| Formula | Symmetry | System | Functional | Remark | Result |
|---|---|---|---|---|---|
| Ga3PSb2(010) surface | #44 | d_slab = 19.0 Å | GGA-PBE | - | ionisation energy 4.50 eV |
| AuTeI(001) surface | #14 | d_slab = 14.3 Å | GGA-PBE | doubtful: it includes the strain energy of another functional's geometry | specific surface energy 0.18 J/m² |
| C14 Laves phase CaLi2(10-10) surface | - | d_slab = 5.3 Å | vdW-DF-cx | doubtful: it includes the strain energy of another functional's geometry | specific surface energy 0.69 J/m² |
| indium scandium nitride (InSc2N3) | #38 | Zn-on-In substitution (Zn(In)) (site 1 of 2), substituted fraction x = 1/4 | HSE06 | doubtful | total spin moment per cell 0.000 μ_B; largest local magnetic moment (spin contribution) 0.001 μ_B |
| FeTeSe | Pmn21 | (100) surface, 3.8 Å film | MS2 | doubtful: it includes the strain energy of another functional's geometry | specific surface energy 1.15 J/m² |
| Ba2CuO2Te | #123 | neutral Te vacancy (V(Te)), periodic cell with 24 atoms | PBE+D3(BJ) | - | near-Fermi-level density of states (DOS, window half-width ≈ 0.4 eV) 0.174 states/eV per atom |
| Sn2S2SeTe | #156 | neutral Sn antisite on the Te site (Sn(Te)), (0001) biaxial strain ε = -0.75% (indexed on the ordered crystal's axes), 24 atoms per cell | PBE+D3(BJ) | - | mean radial displacement of the defect's first coordination shell (positive outward) -0.015 Å; maximum displacement of a host atom from its unrelaxed position 0.366 Å |
| Ga4Al4P7As | P3m1 | - | GGA-PBEsol | - | a 3.866 Å; lattice parameter c 25.44 Å |
| SnGeSe2 | P21/m | sheet, 1 layer | rev-vdW-DF2 | - | ionisation energy 4.95 eV |
| iron selenide | - | thin (10-10)-oriented layer, ≈10 Å thick, Se → S substitution at the outermost Se sites | GGA-PBE | - | magnetization M 1.03 μB per atom |
| BiSbSTe2 | #12 | - | PBE+D3(BJ) | - | avg. interlayer spacing 9.720 Å |
| InAl2P2As | P3m1 | Se substituting for As, 1 in 9 | r2SCAN+D3(BJ)-ATM | - | computed widest band gap in the vicinity of the Fermi level 1.666 eV; computed ε(lowest unoccupied) − ε(highest occupied) 0.000 eV |
| cubic silver oxide(111) surface | - | d_slab = 11.1 Å | GGA-PBE | - | specific surface energy 0.48 J/m² |
| W3Ge2Si4 | #139 | neutral Ge vacancy (V(Ge)), 36 atoms per supercell, pure elements as reference | PET-OMat-S (machine-learned potential) | - | formation energy E_f 1.51 eV |
| HfSn2Se6 | C2/m | sheet, 2 layers | LDA | - | ionisation energy 6.01 eV |
| ZrSnSSe3 | #8 | - | PET-MAD-S 1.6+D3(BJ) (machine-learned potential) | - | lowest zone-center optical phonon frequency (negative if imaginary) 39.81 cm^-1 |
| Ta-W compound TaW | #65 | (010) surface plane, d_slab = 13.8 Å | GGA-PBE | - | computed band-gap energy 0.00 eV |
| InGaPAs(010) surface | #8 | d_slab = 4.1 Å | GGA-PBEsol | - | specific surface energy 0.53 J/m² |
| zirconium titanium niobium nitride (Zr2Ti2NbN5) | #12 | - | GGA-PBE | - | a 10.42 Å; lattice parameter b 3.129 Å; lattice parameter c 7.663 Å; theoretical density 6.720 g/cm^3; mean NN distance 2.142 Å; lattice angle β of the conventional cell 119.3 deg |
| Hf3ZrTi2N6 | C2/m | (100) surface, 14.1 Å film | r²SCAN | - | specific surface energy 2.96 J/m² |
| Co-Ag-Pd compound Co4AgPd3 | #166 | - | MACE-MPA-0 (machine-learned potential) | - | Hill shear modulus 70.77 GPa; Hill-averaged Young's modulus 185.6 GPa; c11 280.7 GPa; c12 126.2 GPa; c13 90.20 GPa; c33 297.2 GPa |
| magnesium telluride(110) surface | #216 | d_slab = 11.5 Å | SevenNet-l3i5+D3(BJ) (machine-learned potential) | - | specific surface energy 0.45 J/m² |
| InVC2 | P63mc | - | optB88-vdW | - | computed smallest direct gap 1.326 eV |
| Cd5Hg2SeTe6 | #44 | neutral interstitial Cd (Cd(i)), 28 atoms per supercell, pure elements as reference | r²SCAN | - | formation energy E_f 1.13 eV |